Computed values

Fe10Ga5Sn in Immm was studied in r²SCAN, where its net magnetization equals 1.57 μB per atom.
Ni₂PdPt₂Fe₅(110) surface in P4/mmm (5.6 Å film) was studied in HSE, where its net magnetization equals 1.89 μB per atom.
Measurements on MgFeAlO4 (spinel, Fd-3m) find a saturation moment per atom of 0.043 μB. MgFeAlO4 in Imma was studied in GGA-PBEsol (remark: not the ground state), where its net magnetization equals 0.71 μB per atom.
PdPtCoV in I4̄m2 was studied in PBEsol+SOC (remark: doubtful), where its net magnetization equals 0.13 μB per atom.
Within HSE, NiRh(100) surface in I4₁/amd (5.4 Å film) (remark: doubtful) is found to have a net magnetization of 1.13 μB per atom.
Within HSE12, Ni₄Pd₄Rh(100) surface in I4/mmm (7.9 Å film) (remark: doubtful: the cells may be in different spin or electronic states, so their differences needn't come from the stated change) is found to have a net magnetization of 0.80 μB per atom.
Within GGA-PBEsol, Ni₅PdCo in R3m is found to have a net magnetization of 0.73 μB per atom.
AlCoRhRu(112̄0) surface in P3m1 (5.4 Å film) was studied in r2SCAN+rVV10, where its net magnetization equals 0.91 μB per atom.
A slab cut parallel to the (112̄0) plane of CuCo₃ (about 7 Å thick ({110} on the underlying cubic axes), with Pt for the outermost Cu) was studied in r²SCAN, where its net magnetization equals 1.42 μB per atom.
Within HSE, NiPtCo₃Fe₅(110) surface in P4mm (3.8 Å film) is found to have a net magnetization of 2.34 μB per atom.
Within rMS-RPBEl, Cu₃MnO₄ in Fmmm is found to have a net magnetization of 0.65 μB per atom.
A nanosheet of MnCaCl₄ in P2/m (1 layer) was studied in r2SCAN+rVV10, where its net magnetization equals 0.83 μB per atom.
Al₄RhIr₂Ti(112̄0) surface in R3̄m (10.7 Å film) was studied in BEEF-vdW (remark: not the ground state), where its net magnetization equals 0.05 μB per atom.
Within r²SCAN, a slab cut parallel to the (100) plane of CoFeSrSi₂ (about 12 Å thick, with Ca for the outermost Sr) (remark: doubtful) is found to have a net magnetization of 0.35 μB per atom.
Heusler InCu₂Nd(110) surface (4.7 Å film) was studied in PBEsol+SOC, where its net magnetization equals 0.94 μB per atom.
Within HSEsol, a slab cut parallel to the (001) plane of manganese disilicide (MnSi₂) (about 15 Å thick, with Au for the outermost Si) is found to have a net magnetization of 0.67 μB per atom.